Computed values

* Cu₄K₂Na₂SeTe₃ in Cm: r²SCAN+D3(BJ) direction-averaged hole mass mh (harmonic mean) 0.234 m_0, formation energy referenced to the P-3m1 phases of KNaCu₂Te₂ and KNaCu₂Se₂ 10.93 meV/atom
* ZrAg4 in I4/m: HISS calculated band gap 0.00 eV
* NbTaWZn in I4/mmm: PET-OMat-S (machine-learned potential) Voigt–Reuss–Hill shear modulus 79.24 GPa, modulus of elasticity (Hill average) 207.4 GPa, max. Γ phonon freq. (computed cell) 224.2 cm⁻¹, formation energy referenced to the P4/mmm phases of Nb₂WZn and Ta₂WZn 0.857 meV/atom, Poisson's ratio (Voigt–Reuss–Hill average) 0.309, polycrystalline longitudinal elastic wave velocity vl 4.702 km s⁻¹
* Bi₂In₇P₃Sb₂ in R3m: PET-OMAD-S (machine-learned potential) heat of formation -0.03 eV per atom